Relaxed structures from a DFT study of these cases, among others:
- the reaction AlI2* + F* + HI(g) → AlI3* + HF(g) at a top Al atom (originally bonded to 3 F and 3 O) on fluorinated α-Al2O3(0001), with 10.2 F per nm²
- the reaction AlI3* → Al vacancy + AlI3(g) at a top Al atom (originally bonded to 3 F and 3 O) on fluorinated α-Al2O3(0001), with 10.2 F per nm²
- the reaction Al* + 3 F* → Al vacancy + AlF3(g) at a top Al atom (originally bonded to 3 F and 3 O) on fluorinated α-Al2O3(0001), with 10.2 F per nm²
- the reaction Al* + 3 F* + 3 HI(g) → Al vacancy + AlI3(g) + 3 HF(g) at a top Al atom (originally bonded to 3 F and 3 O) on fluorinated α-Al2O3(0001), with 10.2 F per nm²
- gaseous AlI3
- the reaction AlI2* + F* + SiI4(g) → AlI3* + SiFI3(g) at a top Al atom (originally bonded to 3 F and 3 O) on fluorinated α-Al2O3(0001), with 10.2 F per nm²
- the reaction Al* + 3 F* + 3 SiI4(g) → Al vacancy + AlI3(g) + 3 SiFI3(g) at a top Al atom (originally bonded to 3 F and 3 O) on fluorinated α-Al2O3(0001), with 10.2 F per nm²
- a top Al atom (originally bonded to 3 F and 3 O) carrying 2 I (the surface has 2 F fewer) on fluorinated α-Al2O3(0001), with 10.2 F per nm²

They can include metastable forms and reference structures, such as a clean host or a free molecule. Learned potentials proposed many of the starting structures, and made any amorphous part.

A slab (Al56F25I3O70), relaxed in r2SCAN+rVV10 with the first 42 atoms held:
154
Lattice="12.5758 0 0 -6.2879 10.891 0 0 0 30" pbc="T T F"
F 8.126 1.446 6.001
F 3.639 3.002 6.001
F -0.848 4.56 6
F 7.23 6.113 6.001
F 2.74 7.672 6
F -1.755 9.225 6
F 6.331 10.783 6
Al 0.031 0.167 7.603
Al 8.114 1.724 7.604
Al 3.624 3.28 7.603
Al -0.867 4.836 7.604
Al 7.217 6.391 7.604
Al 2.726 7.947 7.604
Al -1.766 9.503 7.603
F 8.436 0.029 8.319
F 3.944 1.584 8.319
F -0.547 3.14 8.318
F 7.538 4.697 8.318
F 3.046 6.253 8.318
F -1.445 7.808 8.318
F 6.639 9.364 8.318
O 11.106 0.622 8.385
O 1.325 1.072 8.357
O 6.614 2.178 8.385
O 9.409 2.628 8.357
O 2.123 3.734 8.385
O 4.918 4.184 8.357
O -2.368 5.29 8.385
O 0.427 5.74 8.357
O 5.716 6.846 8.385
O -4.065 7.295 8.357
O 1.225 8.402 8.385
O 4.02 8.852 8.357
O -3.267 9.957 8.384
O -0.472 10.407 8.357
Al 5.508 1.033 9.221
Al 1.017 2.589 9.221
Al 9.102 4.145 9.221
Al 4.61 5.701 9.221
Al 0.118 7.257 9.221
Al -4.372 8.813 9.221
Al 3.712 10.369 9.221
Al 2.662 0.472 9.548
Al 10.748 2.024 9.541
Al 1.769 5.136 9.538
Al -2.731 6.692 9.54
Al 5.364 8.253 9.539
Al 0.869 9.811 9.539
Al 6.25 3.578 9.551
O 4.295 0.112 10.472
O 6.812 0.524 10.486
O 9.61 0.904 10.465
O -0.205 1.673 10.459
O 2.323 2.088 10.484
O 5.115 2.454 10.485
O 7.872 3.228 10.467
O 10.404 3.642 10.481
O 0.629 4.016 10.467
O 3.386 4.781 10.466
O 5.919 5.195 10.49
O 8.708 5.568 10.477
O -1.098 6.33 10.469
O 1.426 6.751 10.489
O 4.228 7.125 10.465
O 6.993 7.883 10.468
O -3.062 8.297 10.486
O -0.266 8.684 10.471
O 2.498 9.441 10.463
O 5.018 9.862 10.481
O -4.758 10.236 10.468
Al 0.013 0.018 11.314
Al 8.089 1.57 11.296
Al 3.597 3.119 11.318
Al -0.887 4.664 11.278
Al 7.197 6.235 11.31
Al 2.724 7.791 11.285
Al -1.786 9.353 11.284
Al 0.875 2.591 11.817
Al 8.95 4.153 11.82
Al 4.49 5.692 11.811
Al 0.002 7.247 11.8
Al -4.493 8.815 11.822
Al 3.605 10.374 11.803
Al 5.356 1.046 11.861
O 8.362 0.126 12.614
O 11.181 0.491 12.626
O 1.096 0.965 12.631
O 9.178 2.521 12.629
O 2.167 3.616 12.648
O 4.687 4.054 12.628
O -2.331 5.196 12.638
O 0.215 5.593 12.646
O 2.982 6.372 12.645
O 5.772 6.735 12.627
O -1.486 7.923 12.645
O 1.286 8.286 12.621
O 6.56 9.463 12.61
O -3.174 9.839 12.603
O 3.836 1.665 12.693
O 6.674 2.045 12.662
O -0.638 3.243 12.665
O 7.459 4.798 12.709
O 8.307 7.142 12.669
O 3.804 8.713 12.66
O -0.679 10.278 12.694
Al 0.956 9.887 13.502
Al 10.757 2.054 13.63
Al 1.861 5.238 13.55
Al -2.632 6.829 13.557
Al 5.456 8.355 13.563
Al 2.63 0.523 13.651
Al 6.26 3.645 13.656
Al -0.999 4.686 13.842
Al 8.035 1.574 13.891
Al 3.537 3.096 13.922
Al 7.071 6.232 13.911
Al 2.604 7.786 13.887
Al -1.886 9.345 13.871
Al 6.27 10.863 13.934
F 6.955 0.368 14.681
F 5.067 2.735 14.744
O 1.476 6.654 14.72
O 6.779 7.761 14.744
O -2.983 8.211 14.726
O 5.072 9.745 14.741
O -4.775 10.418 14.746
F -2.23 10.825 14.735
O 9.546 1.131 14.761
O -0.43 1.51 14.783
O 2.414 2.011 14.816
O 7.628 3.059 14.809
O -2.05 3.573 14.754
F 0.561 4.129 14.834
O 3.152 4.647 14.758
O 5.964 5.128 14.77
O -1.311 6.191 14.752
F 4.131 7.236 14.839
F -0.336 8.825 14.829
O 2.262 9.309 14.763
F 8.615 5.61 15.014
Al 3.549 10.387 15.241
Al 0.864 2.433 15.383
Al 8.98 3.911 15.384
Al -4.524 8.805 15.423
Al 4.446 5.542 15.504
Al -0.026 7.123 15.471
F 9.3 3.47 17.098
F 4.378 5.734 17.135
F -0.013 7.266 17.108
F -4.514 8.782 17.079
I 0.287 2.919 17.916
I 3.517 10.818 17.916
Al 10.276 2.457 18.18
I 9.732 3.158 20.467
